DFT results

compound; case; theory; In–As distance to the leaving group [Å]; unsigned wavenumber of the imaginary mode [cm-1]
first TS for hydrolysing the In-As bond of the In(OH)2(H2O)-AsH2 cluster, a model of InAs, in acid with H3O⁺ in water; "2 further explicit waters, etchant at 1 mol/L, hydrolysis; at this point: 3 H transfers"; B3LYP-D4/C-PCM; 2.578; 1010